rev-vdW-DF2 run on reaction Ni(iPr-amd)2(g) + Al(CH3)3(g) + 1/2 H2(g) → NiAl(s) + 2 CH3CH(CH3)NC(CH3)NC(CH3)CH3(g) + 3 CH4(g), iPr-amd: N,N'-diisopropylacetamidinate (remark: this method missed its lab check, putting depositions too far uphill) finished: ΔE_rxn (electronic) = -2.53 eV, Gibbs free energy change at 200 °C for gaseous reactants and products each at 1 bar = -4.30 eV, Gibbs free energy change at 300 °C for gaseous reactants and products each at 1 bar = -4.65 eV, Gibbs free energy change at 400 °C for gaseous reactants and products each at 1 bar = -4.99 eV
LAK ΔSCF on r²SCAN geometries run on amorphous indium gallium zinc oxide with an atomic ratio of In:Ga:Zn = 1:1:4, O atom (neighbours Ga at 1.87 Å (which has 4 O), Zn at 2.00 Å (4 O), Zn at 2.07 Å (4 O), Zn at 2.15 Å (4 O); 3.15 Å from the defect) at an O vacancy (charge +2; the missing O was bonded to 1 In, 1 Ga and 2 Zn; nearest metals Zn at 2.6 Å, In at 2.6 Å, Ga at 2.7 Å, Zn at 2.8 Å and Ga at 3.2 Å) (remark: not checked against measurements; a learned potential made the glass; without the cell's charged background, about 0.2 eV higher per unit of positive charge) finished: EB(O 1s) − ⟨EB(O 1s, defect-free film)⟩ = 0.70 eV
G0W0@ωB97X-D3(BJ)//ωB97X-D3(BJ) run on gaseous IrH(chd), name: (1,3-cyclohexadiene)hydridoiridium (remark: not checked against measurements) finished: binding energy of occupied level 1 counted down from the HOMO, degenerate levels counted once = 7.7 eV, binding energy of occupied level 2 counted down from the HOMO, degenerate levels counted once = 8.2 eV, binding energy of occupied level 3 counted down from the HOMO, degenerate levels counted once = 8.5 eV, binding energy of occupied level 4 counted down from the HOMO, degenerate levels counted once = 8.8 eV, binding energy of occupied level 5 counted down from the HOMO, degenerate levels counted once = 10.2 eV, binding energy of occupied level 6 counted down from the HOMO, degenerate levels counted once = 10.7 eV
r²SCAN+rVV10 run on α-cristobalite SiO2(101) with a single-silanol density of 4.9 nm⁻², reaction Zn-O-H* + GaMe3 → Zn-O-GaMe2* + CH4 (next cycle's ligand exchange; following O-H* + ZnMe2 → O-ZnMe* + CH4 and then O-ZnMe* + H2O → O-Zn(OH)* + CH4; the grafted Zn is bonded to one O and one OH of the surface), 1.63 nm² supercell (remark: this method missed its lab check on barriers; a higher saddle may lie on the way; a lower path may exist) finished: forward barrier from the adsorbed state = 1.11 eV, ΔETS (vs. separated reactants) = -0.02 eV, activation barrier for the reverse reaction, starting from the adsorbed products = 1.38 eV
r²SCAN+rVV10 run on non-crystalline HfSiO4, reaction Si-O + NH3 → Si-NH2 + H-O of one molecule with one Si-O bond, at one 1.59 Å bond picked for a low product, with the attacked Si bonded to 4 O, and the leaving O to 1 Si and 1 Hf at an angle of 103° to the bond, with the molecule beside it, before it reacts (remark: a learned potential made the glass) finished: atoms-in-molecules (AIM) charge on the Si undergoing attack = 3.23 e, QTAIM charge of the leaving O atom = -1.42 e, atoms-in-molecules (AIM) net charge of the molecule's nitrogen = -1.37 e, net Bader charge on the transferring H = 0.48 e
rev-vdW-DF2 run on Al₁ on 3% biaxially strained (tensile) monolayer WSe2 (remark: the same calculation in r2SCAN+rVV10 missed its lab check on barriers) finished: lowest hopping diffusion barrier = 0.278 eV
PBE0-D3(BJ) on r²SCAN+rVV10 geometries run on Si28B6P4O75 model of BPSG with three B and two P for every 14 Si, reaction P=O + H2 → P(H)-OH of one molecule with one P=O bond, at one 1.46 Å bond picked for a low transition state, with the attacked P bonded to O at 1.46, O at 1.55, O at 1.57 and O at 1.57 Å, and the double bond's O to 1 P (remark: barely checked against measurements; the glass is a bond-switching model; probably about 0.2 eV too low, to judge by coupled cluster on molecules; the highest of 2 saddles; a higher saddle may lie on the way) finished: TS energy (relative to the isolated molecule and bare glass) = 1.42 eV, activation energy Ea from the lowest-energy pre-reaction state at the bond = 1.23 eV
DFT-r2SCAN run on ordered Mg0.25Zn0.75Se (No. 215), Be-on-Zn substitution, alloy with an ordered atomic arrangement finished: Bader charge of the Be atom in charge state 0 = 1.64 e